With HSE06 on r²SCAN geometries, we obtain for an O atom (bonded to 5 Zn; 3.70 Å from the defect) at interstitial H (charge -1; as a hydroxyl; nearest metals Ga at 2.4 Å, Zn at 2.6 Å, Zn at 2.7 Å, Zn at 2.8 Å and Zn at 2.8 Å) in amorphous gallium zinc oxide with an atomic Ga:Zn ratio of 1:5 (remark: such values missed their lab check; a learned potential made the glass; metals trap two of the electrons, and in HSE06 such forms are almost never as stable as charge +1; includes a lasting rearrangement of the glass) a ¹⁷O quadrupolar coupling constant C_Q of 2.60 MHz.

Calculations on CH3CH2I adsorbed on a (110) molybdenum surface already carrying 2.3 acetylacetonate groups per square nanometer (1.75 nm² cell, acac: acetylacetonate) with r²SCAN+rVV10//rev-vdW-DF2 (remark: the same calculation in rev-vdW-DF2 missed its lab check on clean surfaces; the layer has a lower arrangement that the search missed) yield a ΔE_ads (negative for stable adsorption) of -1.11 eV.

With PBEsol, we obtain for the band of the scissor of NH2 bonded to Si (7 modes per cell) at the reacting site before the step N-H* + HfI4 → N-HfI3* + HI on β-Si3N4(0001) with 6.0 NH2 and 6.0 NH per nm² (1.5 nm² cell) (remark: not checked against measurements; rough, from few k-points) an in-plane infrared intensity Ix + Iy per cell of 48 km/mol.

With r²SCAN+rVV10, we obtain for the etch step (*Ge)2(*GeH)Ge(OH) + HF(g) + H2O(g) → (*Ge)2GeF(OH) + *GeH2 + H2O(g) (HF breaking the Ge-Ge dimer bond, with H2O as the proton's relay) on Ge(100)-(2×1) saturated with coadsorbed OH and H (one of each per dimer, OH in a same-side arrangement along the row) (the Ge atom with initial neighbours O 1.80 Å, Ge 2.44 Å, Ge 2.45 Å, Ge 2.51 Å, cleaving its 2.51 Å bond, 1.28 nm² slab cell) (remark: this method missed its lab check on barriers; a higher saddle may lie on the way) a forward barrier from the adsorbed state of 2.10 eV, a ΔE‡ measured from the separated reactants of 0.48 eV and a reverse barrier from the adsorbed products of 1.67 eV.

Calculations on the La-C pair (La_Al–C_Al) in alpha-Al2O3 (lowest-energy configuration for each charge state) with DD-r²SCAN (remark: not checked against measurements) yield a relaxation volume for q = +1, EF at the VBM of 19.6 Å3, a relaxation volume of the defect with charge +1, electron chemical potential at the CBM of 27.7 Å3, a strain derivative of the defect formation energy, dE_f/dε, for biaxial tension in the (001) plane, q = +1, EF at the VBM of -436 meV/%, a strain derivative of the defect formation energy for uniaxial stress along [100] (tensile strain positive), charge state +1, EF at the VBM, minimum over defect orientations of -190 meV/% and an upper limit over orientations of the formation energy vs. tensile strain slope, uniaxial stress along [100], charge +1, Fermi energy at the valence band edge of -123 meV/%.

Calculations on the reaction HCOOH* → HCO* + OH* on Rh(211) precovered with 1.7 hfac per nm² (1.78 nm² cell, hfac: hexafluoroacetylacetonate) with rev-vdW-DF2 (remark: this method missed its lab check on clean surfaces' barriers; the layer has a lower arrangement that the search missed; the search may have missed a lower arrangement of the layer; the clean surface's cell may differ in width) yield a transition-state destabilization relative to the clean surface, both energies referenced to the gas (positive = less stable) of 0.01 eV.

With LDA on PBEsol geometries, we obtain for randomly distributed substitutional Pd on W sites in W (Im-3m) (N_defects/N_sites = 12.0/100) an electronic density of states at the Fermi energy, N(EF) of 0.64 states/(eV atom).

With PBEsol with a finer k-mesh on r²SCAN+rVV10 geometries, we obtain for a wurtzite-type AlN(0001) capacitor with Ti-terminated TiN(111) electrodes at zero bias (8 cation planes thick, rock-salt TiN strained to fit the film, abrupt single-domain model, with 1/3 N removed for each outermost cation at its top interface, polarized away from the top interface) (remark: the same calculation in HSE06 missed its lab check) an electron SBH at the interface on the tail side of the polarization vector of 0.85 eV, an electron SBH at the interface on the head side of the polarization vector of 2.09 eV, a hole Schottky barrier height with polarization pointing away from the interface of 3.41 eV and a depth of the valence-band maximum below the electrode Fermi level (P toward the interface) of 2.17 eV.

With r²SCAN on HSE06 geometries, we obtain for a Fe dopant on a Ge site (Fe_Ge) in rutile GeO2 (charge 0, spin 1, about D2h symmetry, nucleus: O with 3 Ge at 1.88 to 1.91 Å, 3.93 Å from the atom with the most spin, mean of 8 alike) an eQV_zz/h at the ¹⁷O nucleus of 7.84 MHz and a site spin magnetisation (Voronoi-cell integration) of 0.003 electrons.

With r²SCAN with semicore states, we obtain for an In atom (bonded to 6 O at 2.10 to 2.25 Å) in amorphous indium zinc oxide with an atomic In:Zn ratio of 5:1 (melt-quench model no. 4, without defects) (remark: such values missed their lab check, which had only other elements; a learned potential made the glass) a quadrupole coupling constant C_Q of ¹¹⁵In of -163 MHz.

Calculations on the K-C pair (K_i–C_O) in quartz (SiO2) (P3221) (spin magnetic moments of 2 and 1 μB in charge states +1 and 0, respectively, metastable in charge state +1) with HISS (remark: a lower electronic state was found; such values missed their lab check) yield a lattice relaxation energy in charge state +1, starting from the relaxed structure of charge state 0 of 2.48 eV and a lattice relaxation energy in charge state 0, starting from the relaxed structure of charge state +1 of 1.42 eV.

Calculations on Re-doped InGaZnO4 (R3m, 11.1% of Ga sites substituted, 1.4×10²¹ cm⁻³) (host crystal with unmixed Ga and Zn layers at its undoped r2SCAN lattice constants, regularly spaced neutral dopants on sites with mirror symmetry only, without spin-orbit effects) with TASK on r²SCAN geometries (remark: not checked against measurements; another form is close in energy, and other methods may prefer it) yield a conduction band velocity renormalization v/v_undoped at the nominal Fermi level for one electron per dopant (corrected for Brillouin-zone folding) of 0.96, an unfolded conduction-band spectral weight at the Fermi level expected for one electron per dopant of 94 %, a projection of the conduction band onto Re atoms at the Fermi energy for one electron per dopant atom of 3.9 % and a projection of the pristine host conduction band onto the atom the dopant replaces, at the Fermi energy assuming one electron per dopant of 2.1 %.